Computed values

CoNiCu4 intermetallic (P2/m)
functional: OFR2
remark: doubtful: it includes the strain energy of another functional's geometry
energy relative to the composition-weighted average of NiCu2 and CoCu2 in their P-3m1 forms: 9.548 meV per atom